Calculated properties

chalcopyrite lithium gallium telluride, temperature: 800
functional: PET-MAD, by classical dynamics at 300 K
linear expansion coefficient α at 300 K from uMLIP molecular dynamics: 15.6 ppm/°C

hexagonal strontium calcium phosphide (SrCaP2) in P-62m, temperature: 1200
functional: PET-MAD, by classical dynamics at 300 K
linear expansion coefficient α at 300 K from uMLIP molecular dynamics: 14.0 ppm/°C